Crystal	Space group	Case	Functional	Result	measured
bcc Fe	Im-3m	(110) surface	r2SCAN meta-GGA	E_vac − EF 4.87 eV	work function = 5.05 eV (bcc, single crystal, (110) face)
KAlBi	P21/m	-	r2SCAN meta-GGA	net magnetic moment μ 0.00 μB per atom	-